{"compound": "clean W(110) surface", "system": "surface W atom (bonded to 10 W, and to Cl of the adsorbate; level with the adsorbate-free surface's top heavy atom; one of 3 alike) beside reacted TaCl5 (split into Cl4Ta (on W) and Cl (on W)), coverage 0.88 × 10¹⁴ cm⁻²", "method": "RPBE ΔSCF on r2SCAN+rVV10 geometries", "remark": "its lab check passed, but had no case like this; other products may be lower", "core-level W 4f7/2 binding energy (from the Fermi level, calibrated to one measured line) [eV]": 31.23, "core-level W 4f7/2 binding-energy shift (relative to the substrate's own line) [eV]": -0.16}